compound	symmetry	case	method	remark	result
a-HfO2 with 6.7 F/nm²	-	reaction Hf(OCH3)2* + F* + CH3OH(g) → Hf(OCH3)3* + HF(g) at a top Hf atom (originally bonded to 5 F and 1 O), simulation cell with a 1.19 nm² cross-section parallel to the surface	ωB97M-V//r2SCAN+rVV10	not checked against measurements; one patch of a glass that a learned potential made; the surface is metastable, as it has a lower form	energy of reaction for ligand uptake 0.34 eV
gas-phase dissociative ionization e⁻ + SiMe2(NH2) → SiMe2⁺ + NH2 + 2 e⁻	-	-	r2SCAN-D4//ωB97X-D3(BJ)	not checked against measurements	thermochemical onset at 0 K 11.07 eV
Ti3Pt5	Ibam, No. 72	r2SCAN-relaxed structure, a < c < b	HSE	-	v_F (Fermi-surface average) 3.58 ×10⁵ m/s
Si(111), with one Cl on each top Si atom	-	etch step (*Si)3SiCl + Cl(g) → (*Si)2SiCl2 + *Si• (Cl• breaking the Si-Si back bond), 1.15 nm² cell	r2SCAN+rVV10	-	new Si–Cl bond length in the product 2.07 Å
In-Ga-O in the amorphous phase (In:Ga at. ratio 1:1)	-	In atom (bonded to 5 O; 2.97 Å from the defect) at interstitial H (charge -1; as H on metal; nearest metals In at 1.8 Å, Ga at 2.3 Å, Ga at 2.9 Å, In at 3.0 Å and Ga at 3.2 Å)	LAK on r2SCAN geometries	such values missed their lab check, which had only other elements; a learned potential made the glass; usually not the lowest form at this charge	C_Q (e²qQ/h) of ¹¹⁵In -216 MHz
the Σ17 (223)[1-10] symmetric tilt grain boundary in rock-salt TiC	-	-	r²SCAN	not checked against measurements; a lower structure may exist	reversible work of separation into plain, relaxed crystal faces 7.88 J/m^2
pseudomorphic Mo on Fe(100)	-	-	RPBE	the same calculation in r2SCAN+rVV10 missed its lab check on wetting	formation energy per atom of monolayer 1 relative to the unstrained bulk metal (negative = wetting) 0.49 eV; incremental formation energy per atom of layer 2 vs. unstrained bulk metal 0.40 eV; change in surface energy on adding the first monolayer, relative to the bulk metal 0.95 J/m^2; per-atom atomization energy of the first adsorbed monolayer, to free atoms and the bare substrate 5.16 eV; energy of the substrate-capped first monolayer relative to the uncapped overlayer, per film atom -0.02 eV
In-Ga-O in the amorphous phase (In:Ga at. ratio 1:5)	-	O atom (bonded to 1 In and 2 Ga; to 2 In and 2 Ga without the defect; 2.76 Å from the defect) at interstitial H (charge +1; as a hydroxyl; nearest metals Ga at 2.3 Å, Ga at 2.4 Å, Ga at 2.5 Å, In at 3.1 Å and In at 3.2 Å)	HSE06 on r2SCAN geometries	such values missed their lab check; a learned potential made the glass; the sign means little, as η is near 1	C_Q(¹⁷O) 3.24 MHz